We ran r²SCAN on wurtzite zinc selenide (#186) and found that its hole effective mass in the Fröhlich model is 0.72 m_0 and its Frohlich mass (electron) is 0.13 m_0.
We ran r2SCAN+U on MgCo2V2O8 (C2/m) and found that its Mg phonon band center is 306 cm-1, its Co phonon band center is 200 cm-1, its V phonon band center is 409 cm-1 and its O phonon band center is 449 cm-1.